First-principles data

We ran transition-state theory on rev-vdW-DF2//r2SCAN+rVV10 (no better than guessing on published processes) on the initial uptake of RuO4 after the inhibitor trimethoxy(phenyl)silane (100 Pa; a layer with a one-molecule gap in each cell wherever it stays) on bare TiN(100) versus amorphous Si3N4 with 4.3 NH2 and 4.3 NH per nm² (precursor at 10 Pa) (remark: this method missed its lab check on sticking probabilities; first steps on ideal surfaces, not a film's selectivity; one patch of a glass that a learned potential made; the slab has a lower form; this approach missed its lab check on selectivity; uptake on TiN(100) may be too high) and found that its log10 of the uptake rate on TiN(100) over that on Si3N4 (150 °C) is 9.5 and its log10 of the uptake rate on TiN(100) over that on Si3N4 (250 °C) is 9.0. We ran LAK on r2SCAN geometries on an O atom (bonded to 1 In, 1 Ga and 2 Zn; 2.70 Å from the defect) at interstitial H (charge -1; as H on metal; nearest metals Zn at 1.7 Å, Ga at 1.7 Å, Zn at 2.7 Å, Ga at 3.2 Å and Ga at 3.2 Å) in amorphous InGaZnO4 (remark: such values missed their lab check; a learned potential made the glass; usually not the lowest form at this charge) and found that its quadrupole coupling C_Q of ¹⁷O is 1.16 MHz. When the reaction Ni(acac)2* → Ni(CH3C(O)CC(CH3)O)(acac)* + H* on Al/Ni-terminated NiAl(110) precovered with 1.8 acac per nm² (1.64 nm² cell, acac: acetylacetonate) is calculated with harmonic transition-state theory on optB88-vdW//rev-vdW-DF2 (remark: the same calculation in rev-vdW-DF2 missed its lab check on clean surfaces' barriers; may be too fast, as any rise to the separated fragments isn't counted), the log10 of the forward rate constant in s⁻¹ (200 °C) is 0.9, the log10 of the forward rate constant in s⁻¹ (300 °C) is 3.1, the log10 of the forward rate constant in s⁻¹ (400 °C) is 4.6 and the log10 of the reaction probability per collision from the gas (300 °C, if the layer doesn't block it) is 0.0. We ran r²SCAN on amorphous silicon oxycarbide with 9% C and without H, containing one interstitial Ca atom (charge +2, Fermi level at mid-gap, mean over cells' lowest sites) (remark: not checked against measurements; the glass is a bond-switching model) and found that its solution energy (against bulk Ca) is -1.99 eV and its solution energy (against a free Ca atom) is -4.09 eV. When CuCl + H2 → CuH2Cl (gas phase, oxidative addition) is calculated with transition-state theory with Eckart tunneling on ωB97M-V//ωB97X-D3(BJ) (remark: this method missed its lab check on rates; needs a change of spin, so may be far slower; may be far slower at low pressure; a path in another spin may be far faster), the log10 of the reaction probability per collision (100 °C, triplet path, high-pressure limit) is -48.0, the log10 of the reaction probability per collision (200 °C, triplet path, high-pressure limit) is -38.3, the log10 of the reaction probability per collision (300 °C, triplet path, high-pressure limit) is -31.8 and the log10 of the reaction probability per collision (400 °C, triplet path, high-pressure limit) is -27.3. When the reaction Mo((CH3)3CN)2(N(CH3)2)2* → Mo((CH3)3CN)(N(CH3)2)2* + (CH3)3CN* on Mo(110) is calculated with r2SCAN+rVV10//rev-vdW-DF2 (remark: this method puts whole depositions too far uphill), the reaction energy (each species adsorbed separately) is -1.80 eV. When the isolated neutral In–Sn diatomic system (lowest electronic state found, head-on collision, by centre-of-mass energy) is calculated with scalar-relativistic PBE0 (remark: not checked against measurements), the distance of closest approach (at 1 eV) is 2.123 Å, the distance of closest approach (at 3 eV) is 1.993 Å, the distance of closest approach (at 10 eV) is 1.763 Å, the distance of closest approach (at 30 eV) is 1.513 Å, the distance of closest approach (at 100 eV) is 1.235 Å and the distance of closest approach (at 300 eV) is 0.987 Å. When the reaction TiCpCl* → TiCl* + (Cp)* on Si-terminated C49-TiSi2(021) (axes a < c < b) is calculated with optB88-vdW//rev-vdW-DF2 (remark: the same calculation in rev-vdW-DF2 missed its lab check; the surface itself rearranges; the barrier may be far too high, as the path may not begin at the reactant's lowest pose; DFT didn't follow the whole path), the activation barrier from the adsorbed reactant is 1.45 eV. When adsorbed CCHCHCHCO on Rh(111) is calculated with rev-vdW-DF2, the net Bader charge on the adsorbate is -0.68 e, the work function change on adsorption (one adsorbate per 1.01 nm²) is -0.57 eV and the highest harmonic wavenumber of the adsorbate is 3071 cm-1. When 3L-MoS2 with AbA/CaC/AbA stacking order (sites lettered from the bottom, anions in capitals) is calculated with rev-vdW-DF2 (remark: not checked against measurements), the spacing between the facing atomic planes of layers 1 and 2 (from the bottom) is 3.018 Å and the spacing between the facing atomic planes of layers 2 and 3 (from the bottom) is 3.018 Å. When vacancy-mediated migration of Mo in zirconium nitride (ZrN) (Fm-3m) (on Zr's site, paired with a vacancy of Zr) is calculated with r²SCAN, the Bader charge of Mo (at the transition state) is 1.29 e, the magnetic moment of Mo (at the transition state) is 0.0 μB, the relaxation volume (at the transition state) is 1.2 Å³ and the shortest Mo-N distance (at the transition state) is 1.95 Å. When a Ga atom (bonded to 4 O; 3.85 Å from the defect) at an O vacancy holding one H (charge -1; as H on metal; the missing O was bonded to 2 In and 2 Zn; nearest metals In at 1.7 Å, Zn at 1.9 Å, Zn at 2.0 Å, Zn at 2.6 Å and Zn at 3.3 Å) in amorphous In-Ga-Zn oxide (In:Ga:Zn = 1:1:2) is calculated with HSE06 on r2SCAN geometries (remark: such values missed their lab check; a learned potential made the glass; it may ionize in a larger cell; metals trap two of the electrons, and in HSE06 such forms are almost never as stable as charge +1; includes a lasting rearrangement of the glass), the quadrupole coupling C_Q of ⁷¹Ga is 22.8 MHz. We ran PBEsol on the bcc Nb Σ11[1-10](113) symmetric tilt GB (remark: the same calculation in r2SCAN missed its lab check) and found that its grain boundary energy is 1.176 J/m². We ran r2SCAN+rVV10//rev-vdW-DF2 on the reaction OH* → H* + O* on Ir(111) precovered with 9.7 O per nm² (1.03 nm² cell) (remark: the same calculation in rev-vdW-DF2 missed its lab check on clean surfaces' barriers; the barrier may be too high, as the path starts above the reactants' lowest state; the layer rearranges into a higher form than its reference, and a lower one may exist; the search may have missed a lower arrangement of the layer) and found that its energy of the transition state less that on the clean surface, both relative to the gas is 1.25 eV. We ran CCSD(T) with measured sublimation enthalpies on the reaction Ru(CH3)Cp(CO)2(g) + 3 N2H4(g) → Ru(s) + 6 HCN(g) + 2 CO(g) + 7 H2(g) and found that its reaction enthalpy at 298 K is 4.92 eV. When an O atom (bonded to 3 Ga; 3.83 Å from the defect) at an O vacancy (charge +2; the missing O was bonded to 3 Ga; nearest metals Ga at 2.0 Å, Ga at 2.2 Å, Ga at 2.3 Å, Ga at 3.2 Å and Ga at 3.9 Å) in amorphous In-Ga mixed oxide with a molar In-to-Ga ratio of 1:5 is calculated with LAK on r2SCAN geometries (remark: such values missed their lab check; a learned potential made the glass), the quadrupole coupling C_Q of ¹⁷O is 4.86 MHz.